r2SCAN+rVV10 gives one NO molecule in TiSi2O6 in non-crystalline form (at one cell's bottleneck, in a ring of 3 Ti, 4 Si and 7 O atoms, centred 2.12 Å from the nearest atom of the undisturbed glass, closest contact O to O 2.47 Å, at the transition state) (remark: a learned potential made the glass; the search can miss sites where the gas takes an electron or reacts; the top is approximate, as no saddle converged) an atoms-in-molecules (AIM) net molecular charge of -0.02 e, a fraction of the gas-phase spin moment remaining localized on the molecule of 0.96, a bond length r of the molecule of 1.164 Å, a maximum atomic displacement of the glass of 0.34 Å and a distortion energy of the glass matrix of 0.34 eV.
r2SCAN+rVV10 gives one NH3 molecule in fluorosilicate glass (SiOF) with 7% F (modelled as Si36F8O68) (at one cell's bottleneck, in a ring of 10 Si and 10 O atoms, centred 2.28 Å from the nearest atom of the undisturbed glass, closest contact H to O 2.07 Å, at the transition state) (remark: the glass is a bond-switching model) an atoms-in-molecules (AIM) net molecular charge of 0.04 e, a maximum bond length in the molecule of 1.021 Å, a maximum atomic displacement of the glass of 0.39 Å and a distortion energy of the glass matrix of 0.39 eV.
r2SCAN+rVV10 gives one H2O molecule in LaAlO3 in non-crystalline form (static geometry at the minimum-energy site of one simulation cell, centre 2.41 Å from the closest atom of the guest-free glass, closest contact H···O = 1.53 Å) (remark: a learned potential made the glass; for the intact gas, which may also react with the glass) an atoms-in-molecules (AIM) net molecular charge of -0.06 e, a maximum bond length in the molecule of 1.020 Å, a maximum atomic displacement of the glass of 0.50 Å and a distortion energy of the glass matrix of 0.35 eV.